DFT results

GGA-PBEsol gives the zinc hafnium tin oxide Zn2HfSnO6 (R3, No. 146) (+1% biaxial strain parallel to (0001)) a strain energy of 2.377 meV atom⁻¹.